{"formula": "Ta(NH2)I adsorbed on N-terminated ε-TaN(10-11)", "xc": "rev-vdW-DF2", "shortest Ta-N distance (adsorbate Ta, surface N) [angstrom]": 1.98, "shortest Ta(adsorbate)–Ta(surface) bond length [angstrom]": 2.78, "shortest N-Ta distance (adsorbate N, surface Ta) [angstrom]": 2.16, "d(Ta–I) in the adsorbate [angstrom]": 2.70, "d(Ta–N) in the adsorbate [angstrom]": 2.17, "longest nitrogen-hydrogen bond length in the adsorbate [angstrom]": 1.03}